Calculated properties

Task: estimate the ωB97X-D3(BJ) result for gaseous AlMe3 (name: trimethylaluminium (TMA)).
Answer: Hirshfeld charge on Al 0.59 e and Hirshfeld charge per methyl ligand -0.20 e

Q: What does ωB97X-D3(BJ) give for gaseous AlH(NH2) (name: amidohydridoaluminium)?
A: The Hirshfeld charge on Al is 0.34 e, the Hirshfeld atomic charge of the terminal H on the Al centre is -0.15 e, the Hirshfeld charge on the NH2 ligand is -0.19 e, the Hirshfeld ρs(Al) is 0.83, the spin population (Hirshfeld) of the terminal hydrogen attached to the central aluminum is 0.11 and the amido ligand spin population (Hirshfeld) is 0.06.

Task: estimate the ωB97X-D3(BJ) result for gaseous Al(SH)2⁺ (singlet, cation of: bis(sulfanyl)aluminium).
Answer: Hirshfeld charge on Al 0.80 e and Hirshfeld charge on each SH ligand 0.10 e

Task: estimate the ωB97X-D3(BJ) result for gaseous Al(NMe2)2⁺ (singlet, cation of: bis(dimethylamido)aluminium).
Answer: Hirshfeld charge on Al 0.90 e and Hirshfeld charge on each NMe2 ligand 0.05 e

Task: estimate the ωB97X-D3(BJ) result for gaseous AlH2(OH)⁺ (doublet, cation of: dihydrido(hydroxo)aluminium).
Answer: Hirshfeld charge on Al 0.93 e, minimum q_Hirshfeld among terminal H ligands of the central Al atom -0.02 e, max. Hirshfeld charge per terminal H on central Al 0.20 e, total Hirshfeld charge on the hydroxido ligand -0.10 e, Hirshfeld ρs(Al) 0.17 and lowest Hirshfeld spin population among terminal H ligands on the Al center 0.08

Task: estimate the ωB97X-D3(BJ) result for gaseous AlMe(SiH3)⁺ (singlet, cation of: methyl(silyl)aluminium).
Answer: Hirshfeld charge on Al 0.81 e, Hirshfeld (stockholder) charge of the coordinated methyl group -0.01 e and summed Hirshfeld charge of the atoms in the silyl ligand 0.20 e

Task: estimate the ωB97X-D3(BJ) result for gaseous AlMe2(NEt2) (name: (diethylamido)dimethylaluminium).
Answer: Hirshfeld charge on Al 0.56 e, Hirshfeld charge per methyl ligand -0.19 e and Hirshfeld partial charge on the diethylamino group -0.18 e

Task: estimate the ωB97X-D3(BJ) result for gaseous Al(EtCp)Me2⁺ (doublet, cation of: (ethylcyclopentadienyl)dimethylaluminium).
Answer: Hirshfeld charge on Al 0.57 e, Hirshfeld charge on the EtCp ligand 0.61 e, lowest net Hirshfeld charge of an individual CH₃ ligand -0.10 e, most positive Hirshfeld charge of an individual coordinated methyl group -0.09 e, Hirshfeld ρs(Al) 0.03 and Hirshfeld spin population on the ethylcyclopentadienyl ligand 0.85